{"formula": "a free-standing (-111) film of 6 cation layers cut from monoclinic (P21/c) Hf0.5Zr0.5O2", "case": "Hf and Zr in alternate planes, bare, doped with 1 Ba for Hf and 1 O vacancy per 44 Å² cell, dopants in the middle layers", "xc": "LDA on r2SCAN+rVV10 geometries", "remark": "not checked against measurements", "solution energy (taking up rock-salt BaO and giving off monoclinic HfO2) [eV per Ba]": 1.693, "magnitude of the change on doping in the vacuum-level step [eV]": 0.24}